Simulation summary

At the derived from our DFT code (r2SCAN) and from the RPA on formation and cohesion (on r2SCAN's orbitals) level, B2 CuSc shows a random-phase approximation energy of formation relative to the DFT value of 0.00 eV per atom. At the derived from VASP (r2SCAN) and from the RPA on formation and cohesion (on r2SCAN's orbitals) level, Mo$_{3}$InF$_{12}$ (R$\bar{3}$) shows a random-phase approximation energy of formation relative to the DFT value of 0.24 eV per atom. According to derived from VASP (r2SCAN) and from the RPA on formation and cohesion (on r2SCAN's orbitals), VCu$_{3}$O$_{4}$ (I$\bar{4}$2m) has a random-phase approximation energy of formation relative to the DFT value of 0.08 eV per atom. According to derived from VASP (r2SCAN) and from the RPA on formation and cohesion (on r2SCAN's orbitals), Cu4I3Br (I-42m) has a random-phase approximation energy of formation relative to the DFT value of -0.11 eV per atom. According to derived from our DFT code (r2SCAN) and from the RPA on formation and cohesion (on r2SCAN's orbitals), Al$_{2}$S$_{3}$ (Cc) has a random-phase approximation energy of formation relative to the DFT value of -0.10 eV per atom. At the derived from VASP (r2SCAN) and from the RPA on formation and cohesion (on r2SCAN's orbitals) level, zincblende CuBr shows a random-phase approximation energy of formation relative to the DFT value of -0.12 eV per atom. At the derived from our DFT code (LDA) and from the RPA on formation and cohesion (on r2SCAN's orbitals) level, CsCl-type InPd shows a random-phase approximation energy of formation relative to the DFT value of -0.05 eV per atom. At the derived from our DFT code (r2SCAN) and from the RPA on formation and cohesion (on r2SCAN's orbitals) level, NiSrF$_{6}$ (R$\bar{3}$) shows a random-phase approximation energy of formation relative to the DFT value of 0.22 eV per atom. At the derived from our DFT code (r2SCAN) and from the RPA on formation and cohesion (on r2SCAN's orbitals) level, cobalt pentlandite (Co$_{9}$S$_{8}$) shows a random-phase approximation energy of formation relative to the DFT value of 0.04 eV per atom. At the derived from ABINIT (r2SCAN) and from the RPA on formation and cohesion (on r2SCAN's orbitals) level, Rh$_{3}$La$_{5}$Se$_{2}$ (P$\bar{3}$m1) shows a random-phase approximation energy of formation relative to the DFT value of 0.16 eV per atom. According to derived from our DFT code (r2SCAN) and from the RPA on formation and cohesion (on r2SCAN's orbitals), zincblende CuI has a random-phase approximation energy of formation relative to the DFT value of -0.14 eV per atom.